Computed values

Within r2SCAN meta-GGA, cubic CrTaW2 (space group F-43m) is found to have a bulk modulus B_0 of 274 GPa.

Within r2SCAN+rVV10, BiO(IO3) (space group Pca21) is found to have an electron effective mass along the c axis of 0.33 m₀, an electron effective mass m_e* along the a direction of 0.46 m₀ and a b-axis electron effective mass of 1.1 m₀.